Calculated properties

| Compound | Symmetry | System | Theory | Remark | Formation energy [eV] |
|---|---|---|---|---|---|
| CaCu4Si3 | P4/mmm | neutral Si vacancy (5-fold site), 32-atom cell, from the pure elements | HSE | doubtful: it includes the strain energy of another functional's geometry | 1.58 |
| Tl₂CN₂ | P1̄ | neutral missing Tl atom (site 2 of 3), relative to the pure elements, supercell of 30 atoms | PET-MAD-S 1.6 (machine-learned potential) | - | 1.01 |
| YMnCo₄ | F4̄3m | neutral missing Co atom, relative to the pure elements, supercell of 24 atoms | MACE-MPA-0 (machine-learned potential) | - | 1.28 |
| Y₂PbTe₄ | P1̄ | neutral missing Te atom (4-fold site), relative to the pure elements, supercell of 35 atoms | r²SCAN | doubtful: it includes the strain energy of another functional's geometry | 3.57 |